PdRh2La2 (space group Immm), (100) facet, 9.1 Å thick film | r2SCAN+SOC (remark: doubtful: it includes the strain energy of another functional's geometry) | surface energy σ: 1.18 J/m2
SnO, N-for-O substitution (N_O) in a sheet, 5.56% N substitution | r2SCAN+rVV10 | workfunction: 5.25 eV
SnRaLi2Se4 (space group I-42m), (100) facet, 10.7 Å thick film | SCAN | E_vac − E_VBM: 6.13 eV
MoHfS2Te2 (space group Cm) | r2SCAN+D3(BJ) | mean density of states in a window of roughly ±0.4 eV centred on E_F: 0.371 states/eV per atom